Calculated properties

Q: What does optB88-vdW//r2SCAN+rVV10 give for the reaction Ru(chd)(CO)3 → Ru(chd)(CO)2* + CO* (Ru(chd)(CO)3 = tricarbonyl(1,3-cyclohexadiene)ruthenium) at a full inhibitor layer of acetic acid (bound by AcOH → C2H3O2* + ½ H2; 5.6 per nm²) on bare (100) face of TiN (slab cell with a surface area of 1.78 nm²) (remark: not checked against measurements; from a constrained structure, not a true saddle)?
A: The transition-state level, with the zero of energy at the separated reactants is 3.10 eV and the change in transition-state energy due to the inhibitor (inhibited − uninhibited, most favorable site on each) is 3.84 eV.

Q: What does rev-vdW-DF2//r2SCAN+rVV10 give for the reaction O-H* + MoOF4 → O-MoOF3* + HF on amorphous Al2O3 with 7.2 OH/nm² (slab cell with a surface area of 1.11 nm²) (remark: r2SCAN+rVV10 missed its lab check on barriers; one patch of a glass that a learned potential made; other bonds change too; the slab has a lower form)?
A: The transition-state level, with the zero of energy at the separated reactants is -1.03 eV.

Task: estimate the HSE06-D3(BJ)//r2SCAN+rVV10 result for the reaction O-[C8H11O2Si]* + Ru(EtCp)2 → O-Ru(EtCp)* + [C8H11O2Si]EtCp (Ru(EtCp)2 = bis(ethylcyclopentadienyl)ruthenium) at a full inhibitor layer of trimethoxy(phenyl)silane (bound by SiPh(OMe)3 + H* → SiC8H11O2* + CH4O; 2.1 per nm²), less one molecule per cell, on amorphous SiO2 with 4.1 OH/nm² (slab cell with a surface area of 1.45 nm²) (remark: not checked against measurements; a higher saddle may lie on the way; from a constrained structure, not a true saddle; one patch of a glass that a learned potential made; the reference layer relaxed to a lower form; the slab has a lower form).
Answer: transition-state level, with the zero of energy at the separated reactants 4.01 eV and ΔE‡ (from the adsorbed state) 5.06 eV

Q: What does optB88-vdW//r2SCAN+rVV10 give for the reaction Hf(MeCp)2Me(OMe) → C14H19HfO* + H* (by C-H scission; Hf(MeCp)2Me(OMe) = methoxo(methyl)bis(methylcyclopentadienyl)hafnium) at a full inhibitor layer of ethanol (bound by EtOH → C2H5O* + ½ H2; 5.7 per nm²), less one molecule per cell, on clean Ru(0001) (slab cell with a surface area of 1.57 nm²) (remark: not checked against measurements; an unconfirmed saddle; the inhibitors move aside, over an unknown barrier)?
A: The transition-state level, with the zero of energy at the separated reactants is 0.14 eV, the ΔE‡ (from the adsorbed state) is 0.98 eV and the change in transition-state energy due to the inhibitor (inhibited − uninhibited, most favorable site on each) is 1.71 eV.

Task: estimate the r2SCAN+rVV10 result for the reaction N-H* + Ru(tmm)(CO)3 → N-Ru(CO)3(tmm·H)* (Ru(tmm)(CO)3 = tricarbonyl(trimethylenemethane)ruthenium) at a full inhibitor layer of butyltrihydroxysilane (bound by Si(nBu)(OH)3 + NH2* → SiC4H11O3* + NH3; 3.4 per nm²) on amorphous Si3N4 with surface densities of 4.3 NH2 and 4.3 NH per nm² (slab cell with a surface area of 1.16 nm²) (remark: not checked against measurements; from a constrained structure, not a true saddle; its edge-sharing tetrahedra may be unusually reactive; one patch of a glass that a learned potential made; the slab has a lower form).
Answer: transition-state level, with the zero of energy at the separated reactants 3.78 eV, ΔE‡ (from the adsorbed state) 4.33 eV and change in transition-state energy due to the inhibitor (inhibited − uninhibited, most favorable site on each) 3.41 eV

Q: What does r2SCAN+rVV10 give for the reaction Ru(tmm)(CO)3 → Ru(tmm)(CO)2* + CO (Ru(tmm)(CO)3 = tricarbonyl(trimethylenemethane)ruthenium) at a full inhibitor layer of (dimethylamino)trimethylsilane (bound by SiMe3(NMe2) + H* → SiC3H9* + C2H7N; 2.5 per nm²) on amorphous HfO2 with 6.7 OH/nm² (slab cell with a surface area of 1.19 nm²) (remark: not checked against measurements; a higher saddle may lie on the way; an unconfirmed saddle; one patch of a glass that a learned potential made)?
A: The transition-state level, with the zero of energy at the separated reactants is 2.23 eV, the ΔE‡ (from the adsorbed state) is 2.95 eV and the change in transition-state energy due to the inhibitor (inhibited − uninhibited, most favorable site on each) is 1.52 eV.

Task: estimate the rev-vdW-DF2 on r2SCAN+rVV10 geometries result for the reaction Zr-O + H2O → Zr-OH + H-O of one molecule with one Zr-O bond in amorphous Zr2Al2O7 (mean over 2 typical bonds) (remark: barely checked against measurements; a learned potential made the glass; probably about 0.2 eV too low, to judge by coupled cluster on molecules; the search is unsure in glasses with a metal; many such bonds gave no path; the molecule may have easier ways to react; at some sites the attacked bond doesn't fully break; a higher saddle may lie on the way; at some sites a higher saddle may lie on the way).
Answer: saddle-point energy (isolated molecule + pristine glass taken as zero) 2.16 eV

Task: estimate the optB88-vdW//r2SCAN+rVV10 result for the reaction O-H* + MoO2Cl2 → O-MoO2Cl* + HCl at a full inhibitor layer of (dimethylamino)trimethylsilane (bound by SiMe3(NMe2) + H* → SiC3H9* + C2H7N; 3.0 per nm²), less one molecule per cell, on hydroxylated m-ZrO2(-111) with 4.5 bridging OH/nm² (slab cell with a surface area of 1.33 nm²) (remark: not checked against measurements; from a constrained structure, not a true saddle; the products lie above the transition state).
Answer: transition-state level, with the zero of energy at the separated reactants -1.87 eV and change in transition-state energy due to the inhibitor (inhibited − uninhibited, most favorable site on each) -0.01 eV

Q: What does r2SCAN+rVV10 give for the reaction MoOF4 → MoF4* + O* at a full inhibitor layer of acetylacetone (enol) (bound by Hacac → C5H7O2* + ½ H2; 2.7 per nm²), less one molecule per cell, on clean W(110) (slab cell with a surface area of 1.48 nm²) (remark: not checked against measurements)?
A: The transition-state level, with the zero of energy at the separated reactants is -4.29 eV, the ΔE‡ (from the adsorbed state) is 0.29 eV, the change in transition-state energy due to the inhibitor (inhibited − uninhibited, most favorable site on each) is -0.02 eV and the ΔE, separated reactants → adsorbed products is -5.24 eV.

Q: What does optB88-vdW//r2SCAN+rVV10 give for the reaction Hf(NMe2)4 → C8H23HfN4* + H* (by C-H scission; Hf(NMe2)4 = tetrakis(dimethylamido)hafnium) at a full inhibitor layer of butanethiol (bound by BuSH → C4H9S* + ½ H2; 5.9 per nm²), less one molecule per cell, on clean Mo(110) (slab cell with a surface area of 1.54 nm²) (remark: not checked against measurements; a higher saddle may lie on the way; an unconfirmed saddle)?
A: The transition-state level, with the zero of energy at the separated reactants is 1.76 eV, the ΔE‡ (from the adsorbed state) is 2.56 eV and the change in transition-state energy due to the inhibitor (inhibited − uninhibited, most favorable site on each) is 4.53 eV.

Task: estimate the optB88-vdW//r2SCAN+rVV10 result for the reaction O-H* + Hf(NMe2)4 → O-Hf(NMe2)3* + HNMe2 (Hf(NMe2)4 = tetrakis(dimethylamido)hafnium) at a full inhibitor layer of aniline (bound by aniline + OH* → C6H6N* + H2O; 4.3 per nm²) on amorphous InGaZnO4 with 6.9 OH per nm² (1.16 nm² cell) (remark: not checked against measurements; a higher saddle may lie on the way; may be too low, as electrons probably enter the slab's coarsely sampled conduction band; one patch of a glass that a learned potential made; the slab has a lower form).
Answer: transition-state level, with the zero of energy at the separated reactants 2.62 eV, ΔE‡ (from the adsorbed state) 3.69 eV and change in transition-state energy due to the inhibitor (inhibited − uninhibited, most favorable site on each) 4.62 eV

Task: estimate the PBE0-D3(BJ) on r2SCAN+rVV10 geometries result for the reaction Si-H + CH3OH → Si-OCH3 + H2 of one molecule with one Si-H bond in non-crystalline SiCN hydrogenated to 39 at.% H (cell formula Si36N22C28H54) (attack at Si with 1 H, 1 N and 2 C nearest neighbors, breaking a typical 1.5 Å bond to H, itself attached to 1 Si) (remark: barely checked against measurements; the glass is a bond-switching model; probably about 0.2 eV too low, to judge by coupled cluster on molecules).
Answer: saddle-point energy (isolated molecule + pristine glass taken as zero) 1.48 eV and activation energy Ea from the lowest-energy pre-reaction state at the bond 2.06 eV

Q: What does rev-vdW-DF2 on r2SCAN+rVV10 geometries give for the reaction P=O + HF → P(F)-OH of one molecule with one P=O bond in B- and P-doped silica glass with B:P:Si = 3:2:14 (simulated as Si28B6P4O75) (site-averaged over 3 representative bonds) (remark: barely checked against measurements; the glass is a bond-switching model; probably about 0.2 eV too low, to judge by coupled cluster on molecules)?
A: The saddle-point energy (isolated molecule + pristine glass taken as zero) is 0.37 eV and the activation energy Ea from the lowest-energy pre-reaction state at the bond is 0.86 eV.

Q: What does rev-vdW-DF2//r2SCAN+rVV10 give for the reaction Ru(EtCp)2 → Ru(EtCp)* + EtCp* (Ru(EtCp)2 = bis(ethylcyclopentadienyl)ruthenium) at a full inhibitor layer of 1,3-dimethylimidazol-2-ylidene (bound by IMe → C5H7N2* + ½ H2; 3.4 per nm²) on bare Cu(111) (1.48 nm² cell) (remark: not checked against measurements; a surface atom is drawn up, over an unknown barrier; from a constrained structure, not a true saddle)?
A: The transition-state level, with the zero of energy at the separated reactants is 3.39 eV, the ΔE‡ (from the adsorbed state) is 4.00 eV and the change in transition-state energy due to the inhibitor (inhibited − uninhibited, most favorable site on each) is 3.29 eV.

Task: estimate the rev-vdW-DF2 on r2SCAN+rVV10 geometries result for the reaction Si-O + HBr → Si-Br + H-O of one molecule with one Si-O bond in porous carbon-doped oxide (SiCOH) with a methyl-to-silicon ratio of 2:3 (Si27C18O45H54 supercell) (site selected for a low-energy activated complex, Si–O distance 1.64 Å, first shell of 3 O and 1 C for the attacked Si and 2 Si for the leaving O, Si–O–Si = 128°) (remark: barely checked against measurements; the glass is a bond-switching model; probably about 0.2 eV too low, to judge by coupled cluster on molecules).
Answer: saddle-point energy (isolated molecule + pristine glass taken as zero) 0.71 eV and activation energy Ea from the lowest-energy pre-reaction state at the bond 0.99 eV